low-density a-InGaZnO$_{4}$ (ρ = 5.53 g/cm³), O atom (bonded to 2 In and 1 Ga; 3.78 Å from the defect) at an O vacancy with one H 2.5 Å away (charge -1; as H on metal; the missing O was bonded to 4 In; the metals nearest to the vacant site are In at 1.9 Å, In at 2.0 Å, In at 2.5 Å, In at 2.7 Å and Ga at 3.6 Å) by r2SCAN meta-GGA (remark: such values missed their lab check; a learned potential made the glass; metals trap two of the electrons, and in HSE06 such forms are almost never as stable as charge +1; includes a lasting rearrangement of the glass) => quadrupole coupling C_Q of ¹⁷O 5.09 MHz, field-gradient asymmetry η 0.19
a-HfO$_{2}$ functionalized with OH at 6.7 groups/nm², In atom (bonded to 3 Cl, and to 2 O of the surface) of intact adsorbed InCl3, areal coverage of 0.84 per square nanometer by HSE06 ΔSCF on r2SCAN+rVV10 geometries (remark: not checked against measurements; one small patch, and a learned potential made the glass) => core-level In 3d5/2 binding-energy shift (relative to In bonded to 3 Cl in gaseous InCl3) -3.12 eV
platinum dialuminide [Fm-3m], suspended 0.47 nm diameter [100]-oriented nanowire, wire stoichiometry Al$_{4}$Pt$_{2}$, 6 atoms in the 1D unit cell, temperature 300 K, axial current flow by PBEsol + non-self-consistent spin-orbit coupling on rescaled r2SCAN geometries (remark: not checked against measurements) => ballistic conductance (Fermi level shifted by -0.2 eV) 1.01 G₀, ballistic conductance (Fermi level shifted by -0.1 eV) 1.35 G₀, ballistic conductance (Fermi level shifted by +0.1 eV) 1.61 G₀, ballistic conductance (Fermi level shifted by +0.2 eV) 1.05 G₀
upward diffusion of subsurface hydrogen at the Si/Ti-terminated (0001) facet of Ti$_{5}$Si$_{3}$, from the preferred subsurface site in the top 2.15 Å to the preferred adsorption site, at 2.1 H atoms per nm² by BEEF-vdW on rescaled rev-vdW-DF2 geometries (remark: not checked against measurements) => overall barrier (without zero-point energy) 0.02 eV
interstitial H in amorphous In-Sn oxide (In:Sn = 9:1) by HSE06 + transition-state theory with r2SCAN prefactors (remark: a learned potential made the glass; the activation energy is too high, to judge by measurements on In-Ga-Zn oxides) => standard deviation over samples of the activation energy of the defect's diffusivity (charge +1, 100 to 400 °C) 0.18 eV
β-Si$_{3}$N$_{4}$(0001) slab terminated by 6.0 NH$_{2}$ and 6.0 NH per square nanometer of surface, O atom (in a molecule with no bond to the surface; bonded to H and C; accepting an H bond from N, donating an H bond to N) of intact adsorbed EtCOOH, areal coverage of 0.67 per square nanometer by PBEsol ΔSCF on r2SCAN+rVV10 geometries (remark: not checked against measurements) => core-level O 1s binding-energy shift (relative to O bonded to H and C in gaseous EtCOOH) -3.32 eV
clean InP(110), reaction Bi (adatom) + P (top layer) → Bi (top layer) + P (adatom) (an adatom's exchange into the top layer), 1.47 nm² cell by rev-vdW-DF2//r2SCAN+rVV10 (remark: not checked against measurements) => activation barrier 1.04 eV, reverse barrier (from an intermediate) 0.40 eV
titanium disilicide [Cmcm], osmium impurity atoms dissolved, chemical potentials bounded by the elemental phases or spontaneous vacancy formation, competing compounds not considered by optB86b-vdW on r2SCAN geometries (remark: the same calculation in r2SCAN missed its lab check; this route is in doubt) => equilibrium activation energy of diffusion by Ti vacancies, from its most stable site (Ti-rich) 9.78 eV, equilibrium activation energy of diffusion by Ti vacancies, from its most stable site (Si-rich) 5.54 eV
gas-phase addition reaction of RuOF$_{4}$ with SiH$_{4}$ giving RuH(SiH$_{3}$O)F$_{4}$ by ωB97X-D3(BJ) => Hirshfeld charge on the Ru in the first reactant 1.00 e, Si-H distance (reacting bond in the second reactant) 1.48 Å, Si-H Mayer bond order (reacting bond in the second reactant) 0.96, Hirshfeld charge on the Si in the second reactant 0.29 e
carbon [Fd-3m], N$_{C}$–O$_{C}$, charge -1, Cs symmetry, atom: the defect's N, with 3 C as neighbours by PBEsol at r2SCAN's lattice => single-atom (Einstein) wavenumber (stiffest axis, with all other atoms held) 1017 cm-1
O(2×1)/Mo(110) with threefold-hollow adsorption at θ_O = 0.5, surface O atom (bonded to 3 Mo, and to Ti of the adsorbate; 0.1 Å above the adsorbate-free surface's top heavy atom; one of 2 alike) beside intact adsorbed Ti(NMe2)4, areal coverage of 0.89 per square nanometer by PBEsol ΔSCF on r2SCAN+rVV10 geometries (remark: its lab check passed, but had no case like this; at best metastable, as a reacted form is lower) => core-level O 1s binding energy (from the Fermi level, calibrated to one measured line) 530.65 eV
cubic Y2O3 [Ia-3], Ge on Y's site next to interstitial O, charge +2, spin 1/2, on the Y site with 6 O at a mean 2.28 Å, about C1 symmetry, nucleus: O with 1 O at 1.44 Å and 3 Y at 2.25 to 2.39 Å, 3.45 Å from the atom with the most spin by DD-PBE0 on HSE06 geometries => isotropic ¹⁷O hyperfine coupling a -1.05 MHz, axial ¹⁷O hyperfine coupling b (A∥ = a + 2b) -3.54 MHz, quadrupole coupling eQVzz/h of ¹⁷O -18.9 MHz, net spin on the atom (in its Voronoi cell) 0.013 electrons
atomic nitrogen occupying a subsurface interstice of silicon/titanium-terminated TiSi(210), axes b < c < a, the most weakly bound atom of an adsorbed layer of 10.3 N atoms/nm² (10 per cell), with the others left on the surface, most stable site up to 2.15 Å deep by rev-vdW-DF2 (remark: the layer reconstructs the surface, and other reconstructions may be lower) => height of N above the clean surface's top atoms -1.00 Å, distance from N to the nearest Si 1.80 Å, distance from N to the nearest Ti 2.11 Å, distance from N to the nearest other N of the layer 2.59 Å, Bader charge of N -1.99 e
W [Pm-3n], A15 structure, in shear on (001) along [110], other stresses relaxed by r2SCAN meta-GGA => volume change (at 21% shear strain) 1.1 %, volume change (at 24.5% shear strain) 1.5 %
protonolysis reaction MoBr$_{4}$(g) + HCl(g) → MoBr$_{3}$Cl(g) + HBr(g) by transition-state theory with Eckart tunneling on ωB97M-V//ωB97X-D3(BJ) (remark: this method missed its lab check on rates; part of the path wasn't followed, so the barrier may be higher) => log10 of the rate constant in cm³ molecule⁻¹ s⁻¹ (100 °C, high-pressure limit) -21.1, log10 of the rate constant in cm³ molecule⁻¹ s⁻¹ (200 °C, high-pressure limit) -19.2, log10 of the rate constant in cm³ molecule⁻¹ s⁻¹ (300 °C, high-pressure limit) -17.9, log10 of the rate constant in cm³ molecule⁻¹ s⁻¹ (400 °C, high-pressure limit) -17.0
ruthenium metal [Fm-3m], stretched along [221], otherwise unconstrained by DFT (PBEsol) => true tensile stress (at 1% tensile strain) 5.56 GPa, true tensile stress (at 2.5% tensile strain) 13.2 GPa